Computed values

* K2LiVO4 (C2/m): r²SCAN number of 3p electrons per potassium atom in filled states 6.0, centre of gravity of the occupied K 3p states with respect to the top of the valence band -11.60 eV, number of 3d electrons per vanadium atom in filled states 3.0, centre of gravity of the occupied V 3d states with respect to the top of the valence band -2.58 eV, number of 2p electrons per oxygen atom in filled states 5.0, centre of gravity of the occupied O 2p states with respect to the top of the valence band -1.48 eV
* Ti5Mn4Ag (P4/mmm, no. 123): r²SCAN electronic density of states at the Fermi level N(E_F) 0.74 per eV per atom